First-principles data

At the HSE06 level, monoclinic RaTaNbSe4 (space group Pm, #6) shows a theoretical least direct gap of 0.24 eV, a density of 7.36 g/cm³ and an energy above competing phases of 81 meV/atom. At the r2SCAN level, rhombohedral ZnGaAsS (space group R3m, #160) shows an electronic permittivity by r2SCAN of 7.91. At the r2SCAN+rVV10 level, hexagonal Ba3ScTe5 (space group P6_3/mcm, #193) shows a volume of 34 Å³ per atom. According to HSE06, monoclinic LaIn3S6 (space group P2_1/m, #11) has a theoretical least direct gap of 2.02 eV, a density of 4.99 g/cm³ and an energy above competing phases of 44 meV/atom. Measurements on LaIn3S6 (orthorhombic, Pbam) find a density of 4.1 g/cm³ (directly measured density). At the Meep, on PBEsol level, W2Re2CN (space group P-6m2) (gap: HSE06, wavelength: 365, period: 100, width: 30, height: 150) shows a wire-grid extinction ratio at 365 nm of 56.4 dB and a wire-grid transmittance at 365 nm of 57 %. At the r2SCAN+rVV10 level, orthorhombic NH4H2PO4 (space group P2_12_12_1, #19) shows a density of 1.65 g/cm³, an energy above competing phases of 15 meV/atom and a cohesive energy of 4.09 eV/atom. Measurements on NH4H2PO4 (ADP, I-42d) find a density of 1.8 g/cm³ (single crystal). According to r2SCAN, rhombohedral Li4CoGa2 (space group R-3m, #166) has a formation energy of -0.2 eV per atom. According to r2SCAN, orthorhombic TlPb2InSe4 (space group Cmmm, #65) has an electronic permittivity of 14.06, a lowest optical vibration of 32 cm⁻¹, a highest vibration at Γ, with the longitudinal shift of 169 cm⁻¹, a largest principal refractive index of 3.88 and a mean Born charge of In of 4.53 e. According to PBEsol, Th2CN (space group R-3m) has a logarithmic mean energy of the phonons that couple, with spin-orbit coupling of 26.7 meV, a London penetration depth without defects, with spin-orbit coupling of 57 nm, a coherence length without defects, with spin-orbit coupling of 22 nm, a spread of the superconducting gap over the Fermi surface, with spin-orbit coupling of 12 % and a product of λ and the phonons' mean square energy, with spin-orbit coupling of 911 meV². According to r2SCAN, Pd2Cu5Be5 (space group P4/nmm) has a theoretical band gap of 0.0 eV. According to HSE06, monoclinic CsSbTe4 (space group P2_1/m, #11) has a theoretical band gap of 0.0 eV. At the PBEsol level, monoclinic Y2PtO5(111) (space group C2/m, #12) shows a surface energy of 1.4 J/m².